arsenic-doped ZnTe (F-43m) with a dopant concentration of 2.8×10²⁰ atoms/cm³ (1.56% of the tellurium replaced) (periodic array of neutral dopants, at the undoped r2SCAN+rVV10 lattice, no spin-orbit coupling) was studied in r2SCAN (remark: not checked against measurements), where its number of free holes per dopant equals 1.
zinc-doped InSb (F-43m) with a dopant concentration of 4.5×10²⁰ atoms/cm³ (3.12% of the indium replaced) (periodic array of neutral dopants, at the undoped r2SCAN+rVV10 lattice, no spin-orbit coupling) was studied in LAK on r2SCAN geometries (remark: not checked against measurements), where its number of free holes per dopant equals 1.
heavily zinc-doped GaAlAs2 (P-4m2) with 12.5% gallium-site substitution (1.4×10²¹ cm⁻³) (ordered alloy, periodic array of neutral dopants, at the undoped r2SCAN lattice, no spin-orbit coupling) was studied in TASK on r2SCAN geometries (remark: not checked against measurements), where its number of free holes per dopant equals 1.
Within TASK on r2SCAN geometries, ZnSe (F-43m) with N on 6.25% of the Se sites (1.4×10²¹ cm⁻³) (periodic array of neutral dopants, at the undoped r2SCAN lattice, no spin-orbit coupling) (remark: not checked against measurements) is found to have a number of free holes per dopant of 1.
Si3Ge (P-4m2) with Tl on 12.5% of the Ge sites (1.5×10²¹ cm⁻³) (ordered alloy, periodic array of neutral dopants, at the undoped r2SCAN lattice, no spin-orbit coupling) was studied in r2SCAN (remark: not checked against measurements), where its number of free holes per dopant equals 1.
F-43m GaSb with [Be_Ga] = 1.1×10²¹ cm⁻³ (6.25% of Ga sites) (periodic array of neutral dopants, at the undoped r2SCAN+rVV10 lattice, no spin-orbit coupling) was studied in HSE06 on r2SCAN geometries (remark: not checked against measurements), where its number of free holes per dopant equals 1 and its calculated band gap of the undoped host equals 0.838 eV.
Within r2SCAN, calcium-doped GaSb (F-43m) with a dopant concentration of 5.5×10²⁰ atoms/cm³ (3.12% of the gallium replaced) (periodic array of neutral dopants, at the undoped r2SCAN+rVV10 lattice, site symmetry 3m, no spin-orbit coupling) (remark: not checked against measurements; another form is close in energy, and other methods may prefer it) is found to have a number of free holes per dopant of 1.
Within TASK on r2SCAN geometries, AlSb (F-43m) with Ge on 1.56% of the Sb sites (2.7×10²⁰ cm⁻³) (periodic array of neutral dopants, at the undoped r2SCAN+rVV10 lattice, no spin-orbit coupling) (remark: not checked against measurements) is found to have a number of free holes per dopant of 1.
carbon-doped GaP (F-43m) with a dopant concentration of 7.7×10²⁰ atoms/cm³ (3.12% of the phosphorus replaced) (periodic array of neutral dopants, at the undoped r2SCAN lattice, no spin-orbit coupling) was studied in TASK on r2SCAN geometries (remark: not checked against measurements), where its number of free holes per dopant equals 1.
Within LAK on r2SCAN geometries, F-43m BAs with [Be_B] = 2.3×10²¹ cm⁻³ (6.25% of B sites) (periodic array of neutral dopants, at the undoped r2SCAN lattice, no spin-orbit coupling) (remark: not checked against measurements) is found to have a number of free holes per dopant of 1.
Within r2SCAN, SiGe (space group F-43m) doped with 7.3×10²⁰ cm⁻³ V occupying 3.12% of the Ge sublattice (ordered alloy, periodic array of neutral dopants, at the undoped r2SCAN lattice, no spin-orbit coupling) (remark: not checked against measurements) is found to have a number of free holes per dopant of 1.
Within LAK on r2SCAN geometries, F-43m AlP with [C_P] = 1.5×10²¹ cm⁻³ (6.25% of P sites) (periodic array of neutral dopants, at the undoped r2SCAN lattice, no spin-orbit coupling) (remark: not checked against measurements) is found to have a number of free holes per dopant of 1.
heavily beryllium-doped GaAlAs2 (P-4m2) with 12.5% aluminum-site substitution (1.4×10²¹ cm⁻³) (ordered alloy, periodic array of neutral dopants, at the undoped r2SCAN lattice, no spin-orbit coupling) was studied in LAK on r2SCAN geometries (remark: not checked against measurements), where its number of free holes per dopant equals 1.
Be-substituted 3C-SiC (F-43m) at a doping level of 1.5×10²¹ atoms/cm³ (3.12% of Si lattice positions) (periodic array of neutral dopants, at the undoped r2SCAN lattice, site symmetry 3m, no spin-orbit coupling) was studied in LAK on r2SCAN geometries (remark: not checked against measurements; another form is close in energy, and other methods may prefer it; one dopant per cell can't show mixed charge states), where its number of free holes per dopant equals 1.
manganese-doped InP (F-43m) with a dopant concentration of 6.1×10²⁰ atoms/cm³ (3.12% of the indium replaced) (periodic array of neutral dopants, at the undoped r2SCAN+rVV10 lattice, site symmetry -43m, no spin-orbit coupling) was studied in r2SCAN (remark: not checked against measurements; one dopant per cell can't show mixed charge states), where its number of free holes per dopant equals 1.
2H-MoS2 (P63/mmc) with a substitutional Sb_S density of 7.7×10²⁰ cm⁻³ (2.08% of the S sublattice) (bulk layered crystal, periodic array of neutral dopants, at the undoped r2SCAN+rVV10 lattice, no spin-orbit coupling) was studied in LAK on r2SCAN+rVV10 geometries (remark: not checked against measurements; one dopant per cell can't show mixed charge states), where its number of free holes per dopant equals 1.
Within r2SCAN, GaAlAs2 (P-4m2) with Zn on 12.5% of the Al sites (1.4×10²¹ cm⁻³) (ordered alloy, periodic array of neutral dopants, at the undoped r2SCAN lattice, no spin-orbit coupling) (remark: not checked against measurements) is found to have a number of free holes per dopant of 1.
GaP (F-43m) with C on 1.56% of the P sites (3.9×10²⁰ cm⁻³) (periodic array of neutral dopants, at the undoped r2SCAN lattice, no spin-orbit coupling) was studied in TASK on r2SCAN geometries (remark: not checked against measurements), where its number of free holes per dopant equals 1.
silicon-doped GaSb (F-43m) with a dopant concentration of 2.7×10²⁰ atoms/cm³ (1.56% of the antimony replaced) (periodic array of neutral dopants, at the undoped r2SCAN+rVV10 lattice, no spin-orbit coupling) was studied in TASK on r2SCAN geometries (remark: not checked against measurements), where its number of free holes per dopant equals 1.